First-principles data

YPd8Al4 (I4/mmm); r²SCAN; volume: 15.6 Å³ per atom
monoclinic CoCdTlCl5 (No. 15); r2SCAN+U+rVV10; volume: 26.8 Å³ per atom
PuTa3O10 (Fddd); r²SCAN; volume: 13.6 Å³ per atom
orthorhombic PtSbS (No. 29); r²SCAN; volume: 20.9 Å³ per atom